Au2Ba (P6/mmm)
functional: HSE06 hybrid DFT
bulk modulus: 45 GPa

AlIn4P4Sb (Imm2)
functional: r2SCAN meta-GGA
bulk modulus: 67 GPa

TiAg (P4/mmm)
functional: EAM (force field)
bulk modulus: 113 GPa

CoLiMgPb (F-43m)
functional: MACE-MPA-0 (machine-learned potential)
bulk modulus: 57 GPa

STeTi (P2/m)
functional: r²SCAN+rVV10
bulk modulus: 34 GPa

Be7HgS5Se3 (P3m1)
functional: SevenNet-0 (machine-learned potential)
bulk modulus: 69 GPa

Ag3AuIn8 (I4_122)
functional: PET-MAD-S 1.6 (machine-learned potential)
bulk modulus: 56 GPa

CdPb2SnTe4 (P2/m)
functional: SevenNet-l3i5 (machine-learned potential)
bulk modulus: 40 GPa

CuPdTi4 (P4/mmm)
functional: DFT (PBEsol)
bulk modulus: 147 GPa

Al3Co2Ni (I4/mmm)
functional: PET-OMat-S (machine-learned potential)
bulk modulus: 167 GPa

PuIn3 (Pm-3m)
functional: r2SCAN meta-GGA
remark: not the ground state; doubtful
bulk modulus: 54 GPa

Be3MgS3Se (Pmm2), on the lattice of CdBe3S3Se
functional: PET-OMat-S (machine-learned potential)
bulk modulus: 66 GPa

AsCa2Ni3 (R-3m)
functional: PET-OMat-S (machine-learned potential)
bulk modulus: 84 GPa

Cd2Hg2SeTe3 (P3m1)
functional: MACE-MPA-0 (machine-learned potential)
bulk modulus: 35 GPa

Fe4Mn3 (I4/mmm)
functional: MACE-MPA-0 (machine-learned potential)
bulk modulus: 108 GPa

Li6AsP (P-6m2)
functional: r2SCAN meta-GGA
bulk modulus: 38 GPa